Calculated properties

α-cristobalite SiO2(101) slab with single (Q3) silanols at a coverage of 4.9 nm⁻², Y atom (in Cl3H2HfO2Y; bonded to 2 O, and to 4 O of the surface) of the adsorbed product of the step Y-O-H* + HfCl4 → Y-O-HfCl3* + HCl (earlier: YCp3 binds at O-H and loses Cp as CpH, then H2O replaces the grafted group's Cp with OH, releasing CpH (twice)), coverage 0.61 per nm²
functional: r²SCAN ΔSCF on r²SCAN+rVV10 geometries
remark: not checked against measurements; one OH had gained or lost an atom beforehand, which the equation doesn't show; the product may have lower forms; less sure for a transition metal in a compound
core-level Y 3d5/2 binding-energy shift (relative to Y bonded to 15 C in gaseous YCp3): 0.84 eV
initial-state part of the Y 3d5/2 shift (relative to Y bonded to 15 C in gaseous YCp3): 0.41 eV
final-state (screening) part of the Y 3d5/2 shift (relative to Y bonded to 15 C in gaseous YCp3): 0.43 eV

fluorinated bixbyite Y2O3(111) surface (3.1 bridging F/nm²), surface Y atom (bonded to 5 O and F; 1.2 Å below the surface's top heavy atom; one of 7 alike)
functional: PBEsol ΔSCF on r²SCAN+rVV10 geometries
remark: its lab check passed, but had no case like this; less sure for a transition metal in a compound
yttrium 3d5/2 core-electron binding energy shift (ΔCEBE) from the same level in the substrate: 0.44 eV

gaseous tris(methylcyclopentadienyl)yttrium (Y(MeCp)3), Y atom (bonded to 15 C), isolated molecule
functional: r²SCAN ΔSCF on r²SCAN+rVV10 geometries
remark: its lab check passed, but lacked some of these elements; less sure for a transition metal in a compound
core-level Y 3d5/2 binding-energy shift (relative to Y bonded to 15 C in gaseous YCp3): -0.31 eV
initial-state part of the Y 3d5/2 shift (relative to Y bonded to 15 C in gaseous YCp3): -0.20 eV
final-state (screening) part of the Y 3d5/2 shift (relative to Y bonded to 15 C in gaseous YCp3): -0.11 eV